Formula  Space group  System  Method  Result
CoCu6  R-3m  (0001) surface, 14.4 Å film  r²SCAN  net spin moment 0.2 Bohr magnetons per atom
TiTa₃W₂N₆  P3m1, no. 156  -  GGA-PBEsol  DOS within ~0.4 eV of EF 0.362 states/eV per atom; spin polarization ratio near the Fermi energy -3.24 %; largest on-site spin moment 0.107 Bohr magnetons
Mg₆Pt₂Ag (10-10) surface  P-3m1, no. 164  15.9 Å film  HSE12  calculated band gap 0.0 eV
LuAu4  I4/m  (110) surface, 14.1 Å film  BEEF-vdW  DOS within ~0.2 eV of EF 0.358 states/eV per atom
AgVF₆  C2/m, no. 12  -  GGA-PBEsol  calculated Eg (direct) 1.061 eV
Sr₃Ag₉In₂  C2/m, no. 12  Mg-on-In substitution (MgIn), 1 in 4  GGA-PBEsol  DOS within ~0.4 eV of EF 0.422 states/eV per atom
LiMnZrS₄  Imma, no. 74  -  r²SCAN  net spin moment 0.6 Bohr magnetons per atom
Hf₂Pt₉Sb  P4/mmm, no. 123  neutral vacant Pt site (VPt) (site 1 of 4), 24-atom cell, from the pure elements  GGA-PBEsol  formation energy 0.6 eV
MnIr₃  P-6m2, no. 187  -  GGA-PBEsol  volume 13 Å^3/atom
Ca₃GeN₃  R-3, no. 148  -  DFT-LDA  volume 15 Å^3/atom
Cu4In3Sn  Pmm2  neutral In-on-Sn antisite, 32-atom cell  r2SCAN+SOC  DOS within ~0.4 eV of EF 0.299 states/eV per atom
ZrCd3  Pm-3m  neutral Cd vacancy, 32-atom cell  r2SCAN+D3(BJ)-ATM  DOS within ~0.4 eV of EF 0.752 states/eV per atom